crystal	symmetry	system	theory	remark	result
tetragonal Ta₂Si	I4/mcm, #140	unsupported (110) film with a thickness of 0.29 nm, made, [001] transport at 300 K, 3 atomic layers, two Ta-terminated surfaces with an as-cut outer Ta–Si interlayer distance of 0.75 Å	PBEsol on rescaled r2SCAN geometries	not checked against measurements; the relaxation wasn't fully converged; functionals differ widely on its moments	G_ball/W 4.48 G₀/nm; conductance per unit cross-section in the ballistic limit 1.20 ×10¹⁵ S/m²; ballistic conductance per unit area normalised by its bulk value 2.39; relative conductivity σ/σ_bulk (constant-τ approximation, same τ for both) 2.14
N₂H₄ adsorption on fluorinated rutile-phase TiO₂(110) (5.2 F_t and 5.2 F_br per nm²)	-	associative (non-dissociative) adsorption at 0.87 nm⁻²	r2SCAN+rVV10 in VASP	not checked against measurements; depends on the slab's thickness; the surface is metastable, as it has a lower form	binding energy to the surface (negative if bound) -1.26 eV
single Ga interstitial in silicon-rich amorphous SiN:H with 13% H content	-	E_F at midgap	PBEsol on r2SCAN geometries	not checked against measurements; the glass is a bond-switching model	preferred charge state 1 e
Ge vacancy with added 2 H near the interface of pseudomorphic Si0.5Ge0.5 on Si(001)	-	at a depth of 3.5 Å in the Si₀.₅Ge₀.₅ from interface 1	r2SCAN	one site in one model; the same calculation in HSE06 missed its lab check	0/-1 trap level above the Si₀.₅Ge₀.₅ valence band edge 0.20 eV
cubic Y2O3	Ia-3	Ge on Y's site next to a vacancy of Y, charge -1, spin 1/2, on the Y site with 6 O at a mean 2.28 Å and the Y site with 6 O at a mean 2.28 Å, about C1 symmetry, nucleus: O with 4 Y at 2.20 to 2.33 Å, 2.89 Å from the atom with the most spin	HSE06	this charge is never the stable one	p-projected spin magnetization within the atom's PAW sphere 0.024 electrons
vacant N site close to the coherent, pseudomorphic Al₀.₂₅Ga₀.₇₅N/GaN(0001) interface	-	1.6 Å into the Al0.25Ga0.75N from interface 2, the N face, (000-1), of GaN against Al0.25Ga0.75N	HSE06	one site in one model; a metastable level; this method missed its lab check	+3/+2 trap level above the GaN valence band edge 0.50 eV; +2/+1 trap level above the GaN valence band edge 0.39 eV
amorphous indium-gallium oxide (1:5 In:Ga)	-	Ga atom (bonded to 4 O; to 5 O without the defect; 3.94 Å from the defect) at interstitial H (charge -1; as a hydroxyl; nearest metals Ga at 2.6 Å, In at 2.7 Å, Ga at 2.8 Å, Ga at 2.9 Å and Ga at 3.2 Å)	r2SCAN	such values missed their lab check; a learned potential made the glass; metals trap two of the electrons, and in HSE06 such forms are almost never as stable as charge +1; includes a lasting rearrangement of the glass	⁷¹Ga quadrupolar coupling constant C_Q -31.7 MHz; electric-field-gradient (EFG) asymmetry η 0.78
amorphous In-Ga oxide (In:Ga = 1:1)	-	Ga atom (bonded to 4 O; 3.87 Å from the defect) at an O vacancy holding one H (charge +1; as H on metal; the missing O was bonded to 2 In and 2 Ga; nearest metals Ga at 2.1 Å, In at 2.2 Å, Ga at 2.4 Å, In at 2.9 Å and In at 3.4 Å)	r2SCAN	not checked against measurements; a learned potential made the glass; the structure isn't a minimum in HSE06; without the cell's charged background, about 0.2 eV higher per unit of positive charge; with the core hole its sign may differ	initial-state gallium 1s core-electron binding energy minus its mean value in the film without defects 0.37 eV; initial-state Ga 1s core-level binding energy shift relative to the same atom in the defect-free structure 0.06 eV
amorphous mixed oxide of indium, gallium and zinc in the atomic proportions 3:1:1	-	O atom (neighbours Ga at 1.85 Å (which has 3 O), Ga at 1.89 Å (4 O), In at 2.24 Å (4 O); 2.6 Å from the defect) at an O vacancy with one H 3.0 Å away (charge 0; as H on metal; the missing O was bonded to 2 In, 1 Ga and 1 Zn; the metals nearest to the vacant site are In at 2.0 Å, In at 2.1 Å, In at 2.5 Å, Zn at 2.6 Å and Ga at 3.2 Å)	LAK on r2SCAN geometries	a learned potential made the glass; this form is never the stable one in HSE06	s-orbital spin population in the atom's PAW sphere 0.006 electrons; p-projected spin density integrated over the atomic PAW sphere 0.047 electrons
bixbyite In2O3	Ia-3	Ir on In's site, charge +1, spin 1/2, on the In site with 6 O at a mean 2.18 Å, about Ci symmetry, nucleus: In with 6 O at 2.13 to 2.26 Å, 3.35 Å from the atom with the most spin, mean of 2 alike	HSE06	-	¹¹⁵In nuclear quadrupole coupling constant 155 MHz; EFG asymmetry (V_xx − V_yy)/V_zz 0.58; Voronoi atomic spin population ρ -0.001 electrons; s-orbital spin population in the atom's PAW sphere -0.001 electrons
fluorite CaF₂	-	interstitial In atom (Inᵢ), at the energy minimum of the migration path	HSE06	depends on the cell's size; a rival form or path lies close; not checked against measurements	V_rel (q = +1, E_F = VBM) 32.5 Å^3; relaxation volume in charge state +1 with the Fermi level at the conduction band minimum 44.7 Å^3
W(110) with 14.2 × 10¹⁴ Cl atoms/cm² adsorbed onto its 0.5 ML (2×1) phase of threefold-hollow O	-	reaction 1/2 Cl2(g) → Cl(surface), 1.13 nm^2 surface supercell	rev-vdW-DF2//r2SCAN+rVV10	r2SCAN+rVV10 missed its lab check; a rebuilt layer, which a real surface needn't reach	mean ΔE_rxn from zero up to this coverage -1.41 eV; average reaction energy from 10.6 per nm² to this coverage -0.92 eV
CH₃N(CH₂)NH_ads on platinum (111)	-	-	RPBE//rev-vdW-DF2	the same calculation in rev-vdW-DF2 missed its lab check	formation energy w.r.t. CH₄(g) + NH₃(g) + H₂(g) 4.51 eV
aqueous species Si(OH)₃–SiF₃	-	pre-attack state, target bond denoted by the dash	ωB97M-V/SMD//B3LYP-D4	-	Si-Si Wiberg bond order (bond to the leaving group) 0.81; net atomic charge of the silicon centre from intrinsic atomic orbitals 1.54 e; IAO charge q(Si) of the leaving atom 1.60 e; HOMO level -11.007 eV; lowest unoccupied molecular orbital (LUMO) energy (state may be diffuse) 0.698 eV
dissociation of adsorbed CH₃CH₂I into adsorbed CH₃CHI and H on CH₃-precovered Ru(0001) (5.9 CH₃ per nm²)	-	cell cross-section 1.02 nm^2	rev-vdW-DF2	the barrier may be too high, as the path starts above the reactants' lowest state	length of the breaking C-H bond in the transition state 1.44 Å; ν_imag of the transition state (magnitude, slab frozen) 852 cm-1; total net Bader charge of the adsorbed species in the TS geometry -0.08 e; ZPE(TS) − ZPE(reactant state) -0.15 eV
Si-Si bond cleavage in Si(SiH₃)₂(OH)-SiH₃ (a cluster model of silicon) by OH⁻ in aqueous solution	-	1 M etchant, 6 more waters treated explicitly, associative channel	LC-ωPBE-D3(BJ)/SMD//B3LYP-D4	this method missed its lab check	ΔG(separated reactants → product complex) at 25 °C -79.0 kJ/mol
amorphous In-Ga-Zn oxide (In:Ga:Zn = 3:1:2)	-	O atom (bonded to 2 In and 2 Zn; 3.75 Å from the defect) at an O vacancy with one H 4.4 Å away (charge -1; as H on metal; the missing O was bonded to 3 In; the metals nearest to the vacant site are In at 1.5 Å, In at 2.2 Å, Ga at 2.5 Å, In at 2.7 Å and In at 3.5 Å)	HSE06 on r2SCAN geometries	such values missed their lab check; a learned potential made the glass; it may ionize in a larger cell; metals trap two of the electrons, and in HSE06 such forms are almost never as stable as charge +1; includes a lasting rearrangement of the glass	¹⁷O quadrupole coupling C_Q (eQV_zz/h) -0.91 MHz
gas-phase dissociation Ti(NMe2)3(SMe) → Ti(NMe2)3 + SMe	-	-	r2SCAN-D4//ωB97X-D3(BJ)	not checked against measurements	bond dissociation energy D_0 3.46 eV
amorphous gallium-zinc oxide (5:1 Ga:Zn)	-	O atom (bonded to 1 Ga and 2 Zn; 3.58 Å from the defect) at an O vacancy (charge 0; the missing O was bonded to 3 Ga and 1 Zn; nearest metals Ga at 1.4 Å, Ga at 1.8 Å, Zn at 2.6 Å, Ga at 2.8 Å and Ga at 3.5 Å)	HSE06 on r2SCAN geometries	such values missed their lab check; a learned potential made the glass; includes a lasting rearrangement of the glass	¹⁷O quadrupole coupling C_Q (eQV_zz/h) 5.22 MHz
bare Ir(111)	-	ordered monolayer of the phosphonic acid C8H19O3P (R-PO(OH)2 → RPO3* + H2, R = octyl), 3.93 molecules per nm², 1 per cell	BEEF-vdW on rev-vdW-DF2 geometries	not checked against measurements	work function of the bare surface 5.71 eV
a single Co adatom on two layers of pseudomorphic Nb on Mo(110)	-	-	transition-state theory on PBEsol with r2SCAN+rVV10's prefactor	not checked against measurements; functionals disagree on its spin; the added element's arrangement is assumed	jump rate per path along the easiest diffusion direction at 25 °C 85000 s⁻¹; jump rate per path along the easiest diffusion direction at 100 °C 2.4e+06 s⁻¹; jump rate per path along the easiest diffusion direction at 250 °C 1.1e+08 s⁻¹; jump rate per path along the easiest diffusion direction at 400 °C 8.9e+08 s⁻¹
rearranged form of bare monoclinic HfO2(001), then modified (added HCl: 5.7 per nm²)	-	recoil ejection of HfCl2 from the surface, one trajectory at a recoil energy of 10.75 eV, collective outward-normal kick to HfCl₂ including bridging ligands, 5 Hf-O and 1 Cl-Hf surface bonds, Hf 2.20 Å below the highest atom, 1.06 nm² cell, 0 K, departing species defined as the kicked atoms and any ligands hanging on them, excluding any that split off	r2SCAN molecular dynamics	may be off, as the trajectory didn't conserve energy well	Δz_frag at t = 317.39 fs 3.50 Å; Δz_frag at t = 498.89 fs 4.00 Å; Δz_frag at t = 601.79 fs 4.50 Å
the intermediate in the aqueous cleavage of the Ge-O bond of Ge(OH)3-OGe(OH)3 (a cluster model of GeO2) by OH⁻	-	1 further explicit water, etchant at 1 mol/L, associative path; at this point: adduct	ωB97M-V/SMD//B3LYP-D4	-	WBI of the Ge–O bond to the leaving group 0.55; net atomic charge of the germanium centre from intrinsic atomic orbitals 1.71 e; IAO charge q(O) of the leaving atom -0.98 e
Ruddlesden-Popper-type Sr₄Hf₃O₁₀	-	film with +2% biaxial strain in the (001) plane, P21/c symmetry, ideal Ruddlesden-Popper frame with a ≤ b, single-domain state at constant strain and 0 K	LDA	not checked against measurements; the Ruddlesden-Popper cell can't hold tilts that may lower it	lowest principal static k-value 17.8; intermediate principal static relative permittivity 27.5; largest principal static dielectric constant 46.1
ZrO₂(1̄11) (monoclinic, clean surface)	-	ordered monolayer of the phosphonic acid C12H24F3O3P (R-PO(OH)2 → RPO3H* + H*, R = 12,12,12-trifluorododecyl, H* on a surface anion)	optB88-vdW on rev-vdW-DF2 geometries	not checked against measurements; a small difference, which magnifies errors; at one density or more, a proton has passed between the heads, so the equation gives their average form; at one density or more, protons moved, so the layer isn't quite the equation's product	incremental reaction energy per added molecule (2.25 → 4.51 nm⁻², negative if exothermic) -3.1 eV
amorphous mixed oxide of indium, gallium and zinc in the atomic proportions 2:1:3	-	Ga atom (bonded to 4 O; 3.03 Å from the defect) at interstitial H (charge +1; as a hydroxyl; nearest metals Ga at 2.4 Å, Zn at 2.6 Å, Zn at 2.7 Å, In at 2.7 Å and Ga at 3.0 Å)	HSE06 on r2SCAN geometries	such values missed their lab check; a learned potential made the glass	⁷¹Ga quadrupolar coupling constant C_Q 17.7 MHz
gas-phase protolysis Ni(CH2CHCH2)Cp + CH3C(O)OH → Ni(CH3C(O)O)Cp + CH3CHCH2	-	-	r2SCAN-D4//ωB97X-D3(BJ)	the same calculation in ωB97M-V missed its lab check on activation energies; spin-contaminated; part of the path wasn't followed, so the barrier may be higher	enthalpic barrier at 298 K from infinitely separated reactants along the singlet reaction path 70.1 kJ/mol
cubic diamond (C)	-	Mg–Be complex (MgC–BeC), charge +1, spin 1/2, about Cs symmetry, nucleus: C with 4 C at 1.53 to 1.54 Å, 2.38 Å from the atom with the most spin, mean of 2 alike	HSE06	-	isotropic HFCC for ¹³C 22.5 MHz; dipolar ¹³C hyperfine coupling constant T (A∥ = a_iso + 2T) 5.16 MHz; Voronoi atomic spin population ρ 0.037 electrons; s-orbital spin population in the atom's PAW sphere 0.004 electrons; p-projected spin magnetization within the atom's PAW sphere 0.025 electrons
interphase-boundary diffusion of Zn along coincidence-matched Cu(111)/Al-terminated α-Al₂O₃(0001)	-	surface cell ratio 13:4, misorientation 13.9°, ε1 = -4.2% and ε2 = -4.2% in Al₂O₃	PBEsol	the same calculation in r2SCAN missed its lab check; an idealized interface; metastable, as the host can rebuild around the defect; the cell's two interfaces act on each other across the thin layer	migration energy of the substitutional zinc–copper vacancy complex along [1̄01] 1.51 eV; migration energy of the substitutional zinc–copper vacancy complex along [12̄1] 1.51 eV; E_m(Zn_i) along [1̄01], interstitial or interstitialcy 0.94 eV; E_m(Zn_i) along [12̄1], interstitial or interstitialcy 0.94 eV
ZrCl₃⁺ + hmds + 2 e⁻ channel of gas-phase electron-impact ionization of ZrCl₃(hmds)	-	hmds: bis(trimethylsilyl)amido	ωB97M-V//ωB97X-D3(BJ)	not checked against measurements	0 K thermochemical threshold energy 12.52 eV
bare (111)-oriented aluminum surface	-	ordered monolayer of the phosphonic acid C10H6F17O3P (R-PO(OH)2 → RPO3H* + ½ H2, R = 1H,1H,2H,2H-perfluorodecyl), 2.9 molecules/nm², 1 per cell	optB88-vdW on rev-vdW-DF2 geometries	this kind of calculation missed its lab check; such changes were mostly too negative; noisy by about 0.05 eV; a thicker slab binds a little more weakly	overlayer-induced change in work function ΔW -0.04 eV
hexagonal La2O3	P-3m1	N on O's site next to Si on La's site, charge +1, spin 1/2, on the O site with 6 La at a mean 2.73 Å, about Cs symmetry, nucleus: N with 5 La at 2.41 to 2.75 Å, part of the defect and with the most spin	r2SCAN on HSE06 geometries	this charge is never the stable one; in a test radical the isotropic part was over 25% off the all-electron value	¹⁴N Fermi contact hyperfine constant 41.3 MHz; ¹⁴N anisotropic hyperfine constant b (A∥ = a + 2b) 37.3 MHz